Simulation summary

r²SCAN on HSE06 geometries predicts that vanadium substituting for B in cubic boron nitride (charge -1, spin 3/2, about C3v symmetry, nucleus: B with 4 N at 1.50 to 1.58 Å, 2.64 Å from the atom with the most spin, mean of 3 alike) has a quadrupole coupling eQVzz/h of ¹¹B of -0.56 MHz and a net spin on the atom (in its Voronoi cell) of 0.031 electrons.